Calculated properties

formula & symmetry & method & result \\
\hline
BaPd(PO$_{4}$)$_{2}$ & R$\bar{3}$, No. 148 & DFT (r2SCAN) & nearest neighbours (P–O) 1.52 Å; nearest neighbours (Pd–O) 1.99 Å; nearest neighbours (Ba–O) 2.84 Å \\
Sr$_{2}$AgAu$_{3}$As$_{4}$ & P$\bar{4}$m2, No. 115 & DFT (r2SCAN) & nearest neighbours (Au–As) 2.52 Å; nearest neighbours (Ag–As) 2.71 Å; nearest neighbours (Sr–As) 3.42 Å \\
La$_{2}$MnNi$_{3}$Ge$_{4}$ & P$\bar{4}$m2, No. 115 & DFT (r2SCAN) & nearest neighbours (Ni–Ge) 2.40 Å; nearest neighbours (Mn–Ge) 2.52 Å; nearest neighbours (La–Ge) 3.20 Å \\
Ca5Mg4In & P4/mmm & DFT (r2SCAN) & nearest neighbours (Ca–In) 3.34 Å; nearest neighbours (Ca–Mg) 3.42 Å \\
Sc$_{2}$IrPd$_{3}$Sn$_{4}$ & P$\bar{4}$m2, No. 115 & DFT (r2SCAN) & nearest neighbours (Pd–Sn) 2.53 Å; nearest neighbours (Ir–Sn) 2.65 Å; nearest neighbours (Sc–Sn) 3.08 Å \\
Rb$_{2}$SnVI$_{6}$ & Fm$\bar{3}$m, No. 225 & r2SCAN+U+rVV10 & nearest neighbours (V–I) 2.85 Å; nearest neighbours (Sn–I) 3.08 Å; nearest neighbours (Rb–I) 4.19 Å \\
SrBiSb$_{2}$ & P4/mmm, No. 123 & r2SCAN+rVV10 & nearest neighbours (Bi–Sb) 3.43 Å; nearest neighbours (Sr–Sb) 3.43 Å \\
Ba$_{3}$Sr$_{12}$Ca & P4/mmm, No. 123 & DFT (r2SCAN) & nearest neighbours (Sr–Ca) 4.22 Å; nearest neighbours (Sr–Sr) 4.22 Å; nearest neighbours (Ba–Sr) 4.31 Å \\
Sr$_{2}$Pt$_{2}$Ge & Fdd2, No. 43 & DFT (r2SCAN) & nearest neighbours (Pt–Ge) 2.54 Å; nearest neighbours (Sr–Pt) 3.12 Å \\
Li3Sc2TiS6 & C2/m & DFT (r2SCAN) & nearest neighbours (Ti–S) 2.48 Å; nearest neighbours (Sc–S) 2.56 Å; nearest neighbours (Li–S) 2.61 Å \\
SrCaVF$_{6}$ & P$\bar{3}$1c, No. 163 & r2SCAN+U & nearest neighbours (V–F) 2.09 Å; nearest neighbours (Ca–F) 2.25 Å; nearest neighbours (Sr–F) 2.44 Å \\
Li$_{2}$AgUCl$_{8}$ & P$\bar{1}$, No. 2 & r2SCAN+U & nearest neighbours (Li–Cl) 2.33 Å; nearest neighbours (Ag–Cl) 2.44 Å; nearest neighbours (U–Cl) 2.50 Å \\
V4GeC2Sb & P-6m2 & DFT (r2SCAN) & nearest neighbours (V–C) 2.04 Å; nearest neighbours (V–Ge) 2.61 Å; nearest neighbours (V–Sb) 2.83 Å \\
Ca$_{2}$Ag$_{2}$Si & C2/c, No. 15 & DFT (r2SCAN) & nearest neighbours (Ag–Si) 2.69 Å; nearest neighbours (Ca–Ag) 3.06 Å \\
MgNiN & P4/mmm, No. 123 & DFT (r2SCAN) & nearest neighbours (Ni–N) 1.78 Å; nearest neighbours (Mg–N) 2.20 Å \\
FrLiZnSe$_{2}$ & I$\bar{4}$m2, No. 119 & r2SCAN+rVV10 & nearest neighbours (Li–Se) 2.52 Å; nearest neighbours (Zn–Se) 2.52 Å; nearest neighbours (Fr–Se) 3.76 Å \\